First-principles data

Q: What does DD-PBE0 on HSE06 geometries give for fluorine at the oxygen position next to fluorine at the oxygen position (F_O–F_O) in alpha-alumina (charge +1, spin 1/2, about C2 symmetry, nucleus: O with 4 Al at 1.85 to 2.00 Å, 3.64 Å from the atom with the most spin) (remark: this charge is never the stable one)?
A: The isotropic ¹⁷O hyperfine constant A_iso is -12.5 MHz, the ¹⁷O dipolar hyperfine coupling T (A∥ = a_iso + 2T) is -1.28 MHz, the oxygen-17 quadrupole coupling constant (QCC) is 2.63 MHz and the net spin within the atom's Voronoi cell is 0.013 electrons.

Task: estimate the PBEsol on HSE06 geometries result for Al on Zr's site next to C on O's site in monoclinic ZrO2 (space group P21/c) (charge +2, spin 1/2, on the O site with 3 Zr at a mean 2.09 Å, about C1 symmetry, nucleus: O with 1 C at 1.34 Å and 2 Zr at 2.10 to 2.36 Å, 1.34 Å from the atom with the most spin).
Answer: isotropic ¹⁷O hyperfine constant A_iso -2.77 MHz, ¹⁷O dipolar hyperfine coupling T (A∥ = a_iso + 2T) -17.8 MHz, oxygen-17 quadrupole coupling constant (QCC) -6.39 MHz and net spin within the atom's Voronoi cell 0.113 electrons

Q: What does r2SCAN on HSE06 geometries give for Cu on Y's site in cubic Y2O3 (space group Ia-3) (charge +1, spin 1/2, on the Y site with 6 O at a mean 2.28 Å, about C1 symmetry, nucleus: O with 1 Cu at 1.90 Å and 3 Y at 2.29 to 2.41 Å, 3.09 Å from the atom with the most spin) (remark: in a test radical the isotropic part was over 25% off the all-electron value)?
A: The isotropic ¹⁷O hyperfine constant A_iso is -3.25 MHz and the ¹⁷O dipolar hyperfine coupling T (A∥ = a_iso + 2T) is -3.85 MHz.

Task: estimate the PBEsol on HSE06 geometries result for tantalum at the hafnium position next to carbon at the oxygen position (Ta_Hf–C_O) in ferroelectric orthorhombic hafnium oxide (charge 0, spin 1/2, on the O site with 3 Hf at a mean 2.10 Å, about C1 symmetry, nucleus: O with 3 Hf at 2.14 to 2.24 Å and 1 Ta at 2.21 Å, 2.74 Å from the atom with the most spin) (remark: this charge is never the stable one; the electron may be partly the host's own).
Answer: isotropic ¹⁷O hyperfine constant A_iso -17.3 MHz, ¹⁷O dipolar hyperfine coupling T (A∥ = a_iso + 2T) -6.28 MHz, oxygen-17 quadrupole coupling constant (QCC) -2.13 MHz and net spin within the atom's Voronoi cell 0.046 electrons